DFT results

HSE06 run on ZrO2:(La,V) in the polar Pca2₁ phase, on 3.12% and 3.12% of cation sites respectively, σ = 0, Zr30LaVO64 SQS (one configuration), monodomain, direction 1 = longest axis, direction 3 = +P defined from the fluorite structure (remark: not checked against measurements) finished: d33 = -1.9 pm/V, d31 = -7.9 pm/V, d32 = -1.9 pm/V, d15 = -9.2 pm/V, d24 = 8.6 pm/V, d33,f piezo coefficient of a clamped thin film (c-axis direction) = -4.23 pm/V